Simulation summary

rhombohedral As / r2SCAN+D3(BJ) / lattice constant a: 3.754 Å / density: 5.742 g/cm³ / mean distance to the nearest neighbour: 2.513 Å / shortest distance from As to its first shell of neighbours: 2.513 Å / longest distance from As to its first shell of neighbours: 2.513 Å; vs experimental value: a = 3.76, c = 10.548 Å (trigonal), density = 5.727 g/cm³ (grey, 298 K)